DFT results

Compound & Space group & System & Method & Remark & Result \\
\hline
As₂In₃Sb & P6₃mc & neutral antimony vacancy defect, 36-atom supercell & HSE06 & doubtful: the moment doesn't fit the electron count, so bands are partly filled on this k-mesh & calculated occupied-unoccupied gap 0.000 eV; total spin moment per cell 0.500 μ_B; largest local spin magnetic moment μ_spin 0.058 μ_B \\
AlB₅N₆ & P3m1 & silicon incorporated on the boron sublattice (site 3 of 5), 5% Si-doped & evGW@r2SCAN & - & calculated occupied-unoccupied gap 1.600 eV \\
Al₃As₃InP & Pmm2 & neutral phosphorus antisite on the indium site, 32-atom supercell & PBEsol+D3(BJ) & doubtful: the k-points may have missed a band edge, or a crossing of bands & calculated occupied-unoccupied gap 0.150 eV \\
Mo2SnS6 & P3m1 & neutral S vacancy (site 4 of 6), 36-atom cell & HSE06 & doubtful: the run may have ended in a false, metastable or unconverged electronic or spin state & calculated occupied-unoccupied gap 0.000 eV; total spin moment per cell 0.500 μ_B; largest local spin magnetic moment μ_spin 0.169 μ_B \\
CuH₂O₆Se₂ & P2₁/c & aluminum incorporated on the copper sublattice, 1 in every 4 substituted & PBE0 & not the ground state & calculated occupied-unoccupied gap 0.000 eV; total spin moment per cell 2 μ_B; largest local spin magnetic moment μ_spin 0.631 μ_B \\
CSeY₂ & P6₃/mmc & silicon incorporated on the carbon sublattice, 1 in every 8 substituted & WC & - & calculated occupied-unoccupied gap 0.000 eV \\
AlAu₂Zr₃ & Fd3̄m & titanium incorporated on the zirconium sublattice, 1 in every 12 substituted & HISS & - & calculated occupied-unoccupied gap 0.000 eV \\
3R-AgInO₂ & - & zinc incorporated on the indium sublattice, 1 in every 7 substituted & B3PW91 & - & calculated occupied-unoccupied gap 0.000 eV \\
Cu₂GeHgS₃Se & Cm & gallium incorporated on the mercury sublattice, 1 in every 4 substituted & PBEsol & - & calculated occupied-unoccupied gap 0.000 eV \\
PtSiZr & Pnma & indium incorporated on the silicon sublattice, 1 in every 8 substituted & HSE06 & doubtful: the cell isn't fully relaxed & calculated occupied-unoccupied gap 0.000 eV \\
AsIn₄PSb₂ & Amm2 & sulfur incorporated on the arsenic sublattice, 1 in every 4 substituted & r2SCAN & - & calculated occupied-unoccupied gap 0.000 eV \\
Ga₆NP₅ & P3m1 & neutral gallium vacancy defect (site 2 of 6), 48-atom supercell & SG4 & - & calculated occupied-unoccupied gap 0.000 eV \\